ωB97X-D3(BJ) predicts that gaseous Re(SiCl3)Cl4 has a net dipole moment of 2.07 D.

ωB97X-D3(BJ) gives gaseous Ru(CH3N(CH3)NH)(Me-amd)(CO)2 (Me-amd: N,N'-dimethylacetamidinate) a net dipole moment of 4.06 D.

rev-vdW-DF2 predicts that gaseous In(C8H18PS2)3 (C8H18PS2 has SMILES CC(C)CP(=S)([S-])CC(C)C) (from the crystal structure (R-3, Z = 2, primitive cell)) has a permanent electric dipole moment (μ) of 0.75 D, a lowest vibrational frequency in the harmonic approximation of 21 1/cm and a mean r(In–S) of 2.650 angstrom.

rev-vdW-DF2 predicts that gaseous Os(C5Me5)(C11H11) (C11H11 has SMILES Cc1ccc(C)[c-]2cccc12) (from the crystal with space group P21/c, 4 formula units per primitive cell, hypothetical packing copied from the Ru analogue) has a permanent electric dipole moment (μ) of 1.32 D and a mean r(Os–C) of 2.203 angstrom.

rev-vdW-DF2 predicts that gaseous Ru(C10H16)(cod) (C10H16 has SMILES C=C[CH-]CCC(C)=C([CH2-])C) (from the crystal with space group Pbca, 8 formula units per primitive cell) has a permanent electric dipole moment (μ) of 1.12 D and a mean r(Ru–C) of 2.234 angstrom.

ωB97X-D3(BJ) gives gaseous Sc(Me-amd)Cp2 (Me-amd: N,N'-dimethylacetamidinate) a net dipole moment of 2.59 D.

ωB97X-D3(BJ) gives gaseous MoO(OH)(SH)Cl2 a net dipole moment of 2.05 D.

rev-vdW-DF2 gives gaseous Cu3(C5BrF6N2)3 (C5BrF6N2 has SMILES FC(F)(F)c1n[n-]c(C(F)(F)F)c1Br) (from the crystal with space group P21/c, 8 formula units per primitive cell, an ordered model of a disordered crystal) a permanent electric dipole moment (μ) of 0.08 D and a mean r(Cu–N) of 1.855 angstrom.

ωB97X-D3(BJ) gives gaseous Sn(CH3)3F a net dipole moment of 3.30 D.

rev-vdW-DF2 predicts that gaseous Ti(C8H14NO2)2(NEt2)2 (C8H14NO2 has SMILES COCCN=C(C)C=C(C)[O-]) (from the crystal with space group P21/c, 4 formula units per primitive cell, hypothetical packing copied from the Zr analogue) has a permanent electric dipole moment (μ) of 1.75 D, a mean r(Ti–O) of 1.969 angstrom and a mean r(Ti–N) of 2.121 angstrom.

ωB97X-D3(BJ) predicts that gaseous RuH(CH2CHCH2)(cod) (cod: 1,5-cyclooctadiene) has a net dipole moment of 1.11 D.

ωB97X-D3(BJ) predicts that gaseous Al(CH3CH(CH3)O)(CH3)I has a net dipole moment of 1.11 D.

ωB97M-V without VV10//ωB97X-D3(BJ) gives gaseous Zr(OMe)4(NHMe2) (name: (dimethylamine)tetramethoxozirconium) a net dipole moment of 1.30 D.

ωB97X-D3(BJ) predicts that gaseous MoO2(cyclo[NSiH2NHSiH2])(acac) (acac: acetylacetonate) has a net dipole moment of 6.12 D.

ωB97X-D3(BJ) predicts that gaseous BCl2GeH2Cl has a net dipole moment of 1.81 D.

ωB97X-D3(BJ) predicts that gaseous TaH4Cp has a net dipole moment of 4.16 D.

ωB97X-D3(BJ) predicts that gaseous Hf(CH3C(O)O)I3 has a net dipole moment of 4.49 D.

ωB97X-D3(BJ) gives gaseous Ta(CH3)3I2 a net dipole moment of 0.12 D.

ωB97X-D3(BJ) predicts that gaseous Rh(C2H5)Cl3I (remark: a species has a lower, rearranged form) has a net dipole moment of 3.78 D.

rev-vdW-DF2 predicts that gaseous Fe(C11H18NS)(C5H5) (from the P21/c crystal, 4 f.u. per primitive cell, disorder replaced by an ordered model) has a permanent electric dipole moment (μ) of 1.78 D and a mean r(Fe–C) of 2.032 angstrom.

ωB97X-D3(BJ) gives gaseous WH4(O) a net dipole moment of 1.81 D.

ωB97X-D3(BJ) gives gaseous Co(Me-amd)2 (Me-amd: N,N'-dimethylacetamidinate) a net dipole moment of 0.03 D.